Computed values

When the (001) surface of TaNi2TeSe [Pnma] (no spin) is calculated with r2SCAN+rVV10, the work function Φ is 4.65 eV.

When the (103) surface of tetragonal Tc2Al [I4/mmm] is calculated with r²SCAN, the work function Φ is 4.88 eV.

We ran r²SCAN on the (112) surface of tetragonal Er2FeGa8 [P4/mmm] and found that its work function Φ is 4.01 eV.

We ran r²SCAN on the (0001) surface of hexagonal CaLaAl [P63/mmc] and found that its work function Φ is 2.62 eV.

When the (100) surface of LiRh3Zn4 [I4/mmm] is calculated with r²SCAN, the work function Φ is 4.49 eV.

When the (211) surface of cubic Rh3Pb7 [Im-3m] is calculated with r²SCAN, the work function Φ is 3.94 eV.

We ran r²SCAN on the (201) surface of orthorhombic ErPd2Ge [Pnma] and found that its work function Φ is 4.01 eV.

We ran r²SCAN on the (151) surface of orthorhombic U3Co2Si7 [Cmmm] and found that its work function Φ is 3.72 eV.

When the (301) surface of CuAl2-type Ta2Ni [I4/mcm] (no spin) is calculated with r²SCAN, the work function Φ is 4.03 eV.

When the (113) surface of orthorhombic VFe4 [Fmmm] is calculated with r²SCAN, the work function Φ is 4.51 eV.

We ran r²SCAN on the (11-3) surface of monoclinic Ca2MgCu2 [C2/c] and found that its work function Φ is 3.11 eV.

We ran LDA on the (11-22) surface of hexagonal ZrTi2 [P6/mmm] and found that its work function Φ is 4.01 eV.

We ran r²SCAN on the (110) surface of cubic ScB12 and found that its work function Φ is 3.99 eV.

We ran r²SCAN on the (114) surface of tetragonal Ca2VPt7P3 [I-4m2] and found that its work function Φ is 4.53 eV.

We ran r²SCAN on the (10-11) surface of rhombohedral CaNi3 [R-3m] and found that its work function Φ is 2.87 eV.

When the (100) surface of Sc16GaGe7Se32 [P-43m] is calculated with GGA-PBEsol, the work function Φ is 4.37 eV.